First-principles data

ZnHf4GeC2 in P-6m2, Ti_Hf (site 2 of 2), site fraction 1/16
functional: r2SCAN+D3(BJ)
ΔE_sub: 0.1 eV

BiAg2O3 in Pnn2, Zn_Ag (3-fold site), site fraction 1/8
functional: DFT (PBEsol)
ΔE_sub: -1.9 eV